With HSE06+D3(BJ)//r2SCAN+rVV10, we obtain for Cu_2 on clean Si(100)-p(2×2) with buckled dimers (minimum-energy configuration found, non-reacted with the surface) (remark: the same calculation in r2SCAN+rVV10 missed its lab check; may include a change of the surface itself; an atom lies within the surface; includes the cost of raising sunken adatoms to the surface; the intact adatom is only metastable) a cluster binding energy per atom vs. separated adatoms on the surface (positive = bound) of 0.18 eV and an E_detach (one atom to an isolated adatom) of 0.36 eV.
With rev-vdW-DF2, we obtain for Re_6 adsorbed on pristine rutile TiO₂(110) (minimum-energy configuration found, non-reacted with the surface) (remark: the same calculation in r2SCAN+rVV10 missed its lab check; rests on an intact structure that is metastable against reacting with the surface; a cluster changed between flat and heaped in this method; depends on the slab's thickness) a cluster binding energy per atom vs. separated adatoms on the surface (positive = bound) of 2.38 eV, an E_detach (one atom to an isolated adatom) of 3.11 eV and an E_frag (4 + 2 atoms, fragments adsorbed) of 3.55 eV.
Calculations on a cluster of 4 gold atoms on hydroxylated monoclinic HfO₂(1̄11) with 2.3 terminal OH per nm² and 2.3 bridging OH per nm² (minimum-energy configuration found, non-reacted with the surface) with r2SCAN+rVV10 (remark: this method missed its lab check) yield a cluster binding energy per atom vs. separated adatoms on the surface (positive = bound) of 1.42 eV, an E_detach (one atom to an isolated adatom) of 2.50 eV, an energy per atom above the bulk-metal reference of 1.11 eV, a cohesive energy per atom of the adsorbed cluster, including its bonding to the surface, vs. free atoms (positive = bound) of 2.70 eV and an E_frag (2 + 2 atoms, fragments adsorbed) of 0.70 eV.
With rev-vdW-DF2, we obtain for W_4 cluster on the clean m-WO₃(001) surface (minimum-energy configuration found, non-reacted with the surface) (remark: the same calculation in r2SCAN+rVV10 missed its lab check; may include a change of the surface itself; an atom lies within the surface; rests on an intact structure that is metastable against reacting with the surface) a cluster binding energy per atom vs. separated adatoms on the surface (positive = bound) of -0.26 eV, an E_detach (one atom to an isolated adatom) of 0.00 eV, an energy per atom above the bulk-metal reference of 2.14 eV and a cohesive energy per atom of the adsorbed cluster, including its bonding to the surface, vs. free atoms (positive = bound) of 6.60 eV.
Calculations on a 2-atom Fe cluster on bare GaN(10-10) (lowest form found, unreacted with the surface) with r2SCAN+rVV10 (remark: this method missed its lab check; the intact adatom is only metastable) yield a cluster binding energy per atom vs. separated adatoms on the surface (positive = bound) of 0.30 eV and an E_detach (one atom to an isolated adatom) of 0.59 eV.
With r2SCAN+rVV10, we obtain for a cluster of 5 Au atoms on the bare InP(110) surface (minimum-energy configuration found, non-reacted with the surface) (remark: this method missed its lab check; may include a change of the surface itself; rests on an intact structure that is metastable against reacting with the surface; the flat form isn't level) a cluster binding energy per atom vs. separated adatoms on the surface (positive = bound) of 0.59 eV, an E_detach (one atom to an isolated adatom) of 0.63 eV, an energy per atom above the bulk-metal reference of 0.61 eV, a cohesive energy per atom of the adsorbed cluster, including its bonding to the surface, vs. free atoms (positive = bound) of 3.21 eV and an E_frag (3 + 2 atoms, fragments adsorbed) of 0.25 eV.
Calculations on a supported 3-atom W cluster on adsorbate-free C54-TiSi₂(001) (minimum-energy configuration found, non-reacted with the surface) with GGA-PBEsol (remark: the same calculation in r2SCAN+rVV10 missed its lab check; rests on an intact structure that is metastable against reacting with the surface; the thin slab distorts; the surface is metastable, as it has a lower form) yield a cluster binding energy per atom vs. separated adatoms on the surface (positive = bound) of 1.07 eV, an E_detach (one atom to an isolated adatom) of 1.83 eV, an energy per atom above the bulk-metal reference of 2.05 eV and a cohesive energy per atom of the adsorbed cluster, including its bonding to the surface, vs. free atoms (positive = bound) of 7.09 eV.
With GGA-PBEsol, we obtain for a 6-atom Mn cluster on bare WC(0001), ending in W (lowest form found, unreacted with the surface) (remark: the same calculation in r2SCAN+rVV10 missed its lab check; a larger cell may hold a lower, longer shape) a cluster binding energy per atom vs. separated adatoms on the surface (positive = bound) of 0.47 eV, an E_detach (one atom to an isolated adatom) of 0.78 eV, a cohesive energy per atom of the adsorbed cluster, including its bonding to the surface, vs. free atoms (positive = bound) of 3.96 eV, an E_frag (4 + 2 atoms, fragments adsorbed) of 1.26 eV and an E_frag (3 + 3 atoms, fragments adsorbed) of 0.79 eV.